{"compound": "CuAl2", "space_group": "#140", "system": "random substitution of aluminum by titanium, 18% of Al sites, equivalent to 11.9 per 100 total lattice sites", "method": "DFT (PBEsol)", "shortest Ti–Ti distance [angstrom]": 2.54, "smallest separation between any titanium atom and its nearest copper neighbour [angstrom]": 2.52, "smallest separation between any titanium atom and its nearest aluminum neighbour [angstrom]": 2.63, "shortest Cu–Cu distance [angstrom]": 2.34, "smallest separation between any copper atom and its nearest aluminum neighbour [angstrom]": 2.40, "shortest Al–Al distance [angstrom]": 2.58}